low-density non-crystalline InGaZnO4 (mass density 5.53 g/cm³), O atom (bonded to 1 In and 2 Ga; 2.51 Å from the defect) at an O vacancy (charge +2; the missing O was bonded to 2 In and 2 Ga; nearest metals In at 2.3 Å, Ga at 2.5 Å, In at 2.6 Å, Ga at 3.0 Å and Ga at 3.3 Å)
functional: r²SCAN
remark: not checked against measurements; a learned potential made the glass; without the cell's charged background, about 0.2 eV higher per unit of positive charge; with the core hole its sign may differ
ΔE_B(O 1s, initial state) with respect to the pristine-film O average: 0.30 eV
ΔE_B(O 1s, initial state) with respect to the same site in the defect-free cell: 0.22 eV

amorphous 3:1:2 indium-gallium-zinc oxide, O atom (bonded to 2 In and 2 Zn; 2.46 Å from the defect) (the higher in shift of 2 such) at interstitial H (charge -1; as H on metal; nearest metals In at 1.8 Å, Zn at 1.8 Å, In at 2.8 Å, Zn at 2.8 Å and Zn at 3.0 Å)
functional: r²SCAN
remark: not checked against measurements; a learned potential made the glass; usually not the lowest form at this charge; includes a lasting rearrangement of the glass; without the cell's charged background, about 0.2 eV higher per unit of positive charge; with the core hole its sign may differ
ΔE_B(O 1s, initial state) with respect to the pristine-film O average: -0.06 eV
ΔE_B(O 1s, initial state) with respect to the same site in the defect-free cell: 0.07 eV

amorphous In-Ga-Zn oxide (In:Ga:Zn = 5:1:3), O atom (bonded to 2 In and 2 Zn; 3.08 Å from the defect) at an O vacancy holding one H (charge +1; as H on metal; the missing O was bonded to 2 In, 1 Ga and 1 Zn; nearest metals In at 2.0 Å, In at 2.2 Å, Zn at 2.5 Å, Ga at 2.8 Å and Zn at 3.6 Å)
functional: r²SCAN
remark: not checked against measurements; a learned potential made the glass; the structure isn't a minimum in HSE06; without the cell's charged background, about 0.2 eV higher per unit of positive charge; with the core hole its sign may differ
ΔE_B(O 1s, initial state) with respect to the pristine-film O average: -0.14 eV
ΔE_B(O 1s, initial state) with respect to the same site in the defect-free cell: 0.03 eV

amorphous gallium-zinc oxide (1:5 Ga:Zn), O atom (bonded to 1 Ga and 2 Zn; 3.01 Å from the defect) at interstitial H (charge +1; as a hydroxyl; nearest metals Zn at 2.6 Å, Zn at 2.7 Å, Zn at 2.8 Å, Zn at 3.0 Å and Zn at 3.0 Å)
functional: r²SCAN
remark: not checked against measurements; a learned potential made the glass; includes a lasting rearrangement of the glass; without the cell's charged background, about 0.2 eV higher per unit of positive charge; with the core hole its sign may differ
ΔE_B(O 1s, initial state) with respect to the pristine-film O average: -0.37 eV
ΔE_B(O 1s, initial state) with respect to the same site in the defect-free cell: 0.07 eV

amorphous In-Ga oxide (In:Ga = 1:1), O atom (bonded to 3 Ga; 3.85 Å from the defect) at interstitial H (charge -1; as H on metal; nearest metals Ga at 1.7 Å, Ga at 2.2 Å, In at 2.3 Å, In at 2.9 Å and Ga at 3.1 Å)
functional: r²SCAN
remark: not checked against measurements; a learned potential made the glass; usually not the lowest form at this charge; includes a lasting rearrangement of the glass; without the cell's charged background, about 0.2 eV higher per unit of positive charge; with the core hole its sign may differ
ΔE_B(O 1s, initial state) with respect to the pristine-film O average: -0.31 eV
ΔE_B(O 1s, initial state) with respect to the same site in the defect-free cell: -0.07 eV

amorphous In-Ga-Zn oxide (In:Ga:Zn = 1:2:1), O atom (bonded to 1 In, 1 Ga and 1 Zn; to 1 In, 1 Ga and 2 Zn without the defect; 3.40 Å from the defect) at an O vacancy holding one H (charge -1; as H on metal; the missing O was bonded to 1 In and 2 Ga; nearest metals In at 1.6 Å, Ga at 1.7 Å, Ga at 2.0 Å, Zn at 3.4 Å and In at 3.8 Å)
functional: r²SCAN
remark: not checked against measurements; a learned potential made the glass; metals trap two of the electrons, and in HSE06 such forms are almost never as stable as charge +1; without the cell's charged background, about 0.2 eV higher per unit of positive charge; with the core hole its sign may differ
ΔE_B(O 1s, initial state) with respect to the pristine-film O average: -0.47 eV
ΔE_B(O 1s, initial state) with respect to the same site in the defect-free cell: -0.22 eV

amorphous gallium-zinc oxide (2:1 Ga:Zn), O atom (bonded to 1 Ga and 3 Zn; 3.73 Å from the defect) at interstitial H (charge +1; as a hydroxyl; nearest metals Ga at 2.4 Å, Zn at 2.5 Å, Zn at 2.5 Å, Ga at 2.7 Å and Ga at 2.8 Å)
functional: r²SCAN
remark: not checked against measurements; a learned potential made the glass; without the cell's charged background, about 0.2 eV higher per unit of positive charge; with the core hole its sign may differ
ΔE_B(O 1s, initial state) with respect to the pristine-film O average: 0.07 eV
ΔE_B(O 1s, initial state) with respect to the same site in the defect-free cell: 0.10 eV

amorphous 2:2:1 indium-gallium-zinc oxide, O atom (bonded to 2 In and 1 Ga; 3.40 Å from the defect) at interstitial H (charge -1; as H on metal; nearest metals In at 1.8 Å, In at 2.1 Å, Ga at 3.3 Å, Zn at 3.4 Å and In at 3.6 Å)
functional: r²SCAN
remark: not checked against measurements; a learned potential made the glass; usually not the lowest form at this charge; without the cell's charged background, about 0.2 eV higher per unit of positive charge; with the core hole its sign may differ
ΔE_B(O 1s, initial state) with respect to the pristine-film O average: -0.25 eV
ΔE_B(O 1s, initial state) with respect to the same site in the defect-free cell: -0.02 eV

amorphous 2:1:1 indium-gallium-zinc oxide, O atom (bonded to 1 In, 1 Ga and 1 Zn; 2.76 Å from the defect) at an O vacancy holding two H (charge 0; as two H on metals; the missing O was bonded to 2 In and 2 Zn; nearest metals Zn at 2.0 Å, In at 2.1 Å, In at 2.2 Å, Zn at 2.5 Å and Zn at 3.4 Å)
functional: r²SCAN
remark: not checked against measurements; a learned potential made the glass; with the core hole its sign may differ
ΔE_B(O 1s, initial state) with respect to the pristine-film O average: -0.31 eV
ΔE_B(O 1s, initial state) with respect to the same site in the defect-free cell: 0.07 eV

glassy Ga2O3, O atom (bonded to 2 Ga; 3.90 Å from the defect) at an O vacancy holding one H (charge -1; as H on metal; the missing O was bonded to 3 Ga; nearest metals Ga at 1.7 Å, Ga at 1.8 Å, Ga at 2.5 Å, Ga at 3.0 Å and Ga at 3.7 Å)
functional: r²SCAN
remark: not checked against measurements; a learned potential made the glass; metals trap two of the electrons, and in HSE06 such forms are almost never as stable as charge +1; without the cell's charged background, about 0.2 eV higher per unit of positive charge; with the core hole its sign may differ
ΔE_B(O 1s, initial state) with respect to the pristine-film O average: -0.90 eV
ΔE_B(O 1s, initial state) with respect to the same site in the defect-free cell: 0.08 eV

amorphous 5:1:6 indium-gallium-zinc oxide, O atom (bonded to 1 In and 3 Zn; 3.04 Å from the defect) at an O vacancy holding one H (charge +1; as H on metal; the missing O was bonded to 1 In, 1 Ga and 2 Zn; nearest metals Ga at 1.8 Å, Zn at 2.0 Å, In at 2.1 Å, Zn at 2.7 Å and Zn at 3.0 Å)
functional: r²SCAN
remark: not checked against measurements; a learned potential made the glass; without the cell's charged background, about 0.2 eV higher per unit of positive charge; with the core hole its sign may differ
ΔE_B(O 1s, initial state) with respect to the pristine-film O average: -0.10 eV
ΔE_B(O 1s, initial state) with respect to the same site in the defect-free cell: -0.07 eV

amorphous In-Zn oxide (In:Zn = 1:3), O atom (bonded to 4 Zn; 2.71 Å from the defect) at an O vacancy (charge 0; the missing O was bonded to 2 In and 2 Zn; nearest metals Zn at 1.5 Å, In at 1.9 Å, In at 2.4 Å, Zn at 2.6 Å and Zn at 3.0 Å)
functional: r²SCAN
remark: not checked against measurements; a learned potential made the glass; it may ionize in a larger cell; includes a lasting rearrangement of the glass; with the core hole its sign may differ
ΔE_B(O 1s, initial state) with respect to the pristine-film O average: 0.51 eV
ΔE_B(O 1s, initial state) with respect to the same site in the defect-free cell: 0.11 eV

amorphous 1:3:6 indium-gallium-zinc oxide, O atom (bonded to 1 Ga and 3 Zn; 2.80 Å from the defect) at interstitial H (charge -1; as H on metal; nearest metals Ga at 1.6 Å, Zn at 2.1 Å, In at 2.7 Å, Zn at 3.2 Å and Ga at 3.3 Å)
functional: r²SCAN
remark: not checked against measurements; a learned potential made the glass; usually not the lowest form at this charge; includes a lasting rearrangement of the glass; without the cell's charged background, about 0.2 eV higher per unit of positive charge; with the core hole its sign may differ
ΔE_B(O 1s, initial state) with respect to the pristine-film O average: -0.07 eV
ΔE_B(O 1s, initial state) with respect to the same site in the defect-free cell: -0.16 eV

amorphous 10:1:1 indium-gallium-zinc oxide, O atom (bonded to 3 In; 3.18 Å from the defect) at an O vacancy holding one H (charge -1; as H on metal; the missing O was bonded to 3 In and 1 Zn; nearest metals In at 1.7 Å, In at 2.0 Å, In at 2.3 Å, In at 3.5 Å and In at 3.9 Å)
functional: r²SCAN
remark: not checked against measurements; a learned potential made the glass; it may ionize in a larger cell; metals trap two of the electrons, and in HSE06 such forms are almost never as stable as charge +1; without the cell's charged background, about 0.2 eV higher per unit of positive charge; with the core hole its sign may differ
ΔE_B(O 1s, initial state) with respect to the pristine-film O average: -0.81 eV
ΔE_B(O 1s, initial state) with respect to the same site in the defect-free cell: 0.00 eV

amorphous indium-gallium oxide (2:1 In:Ga), O atom (bonded to 2 In and 1 Ga; 3.31 Å from the defect) at interstitial H (charge -1; as a hydroxyl; nearest metals Ga at 2.4 Å, In at 2.4 Å, Ga at 2.4 Å, In at 2.7 Å and Ga at 2.7 Å)
functional: r²SCAN
remark: not checked against measurements; a learned potential made the glass; the structure isn't a minimum in HSE06; metals trap two of the electrons, and in HSE06 such forms are almost never as stable as charge +1; without the cell's charged background, about 0.2 eV higher per unit of positive charge; with the core hole its sign may differ
ΔE_B(O 1s, initial state) with respect to the pristine-film O average: -0.32 eV
ΔE_B(O 1s, initial state) with respect to the same site in the defect-free cell: 0.04 eV

amorphous 1:3:2 indium-gallium-zinc oxide, O atom (bonded to 2 Ga and 1 Zn; 2.78 Å from the defect) at interstitial H (charge -1; as H on metal; nearest metals Zn at 1.6 Å, In at 2.1 Å, Ga at 2.4 Å, Ga at 3.1 Å and Ga at 3.2 Å)
functional: r²SCAN
remark: not checked against measurements; a learned potential made the glass; usually not the lowest form at this charge; includes a lasting rearrangement of the glass; without the cell's charged background, about 0.2 eV higher per unit of positive charge; with the core hole its sign may differ
ΔE_B(O 1s, initial state) with respect to the pristine-film O average: 0.29 eV
ΔE_B(O 1s, initial state) with respect to the same site in the defect-free cell: -0.13 eV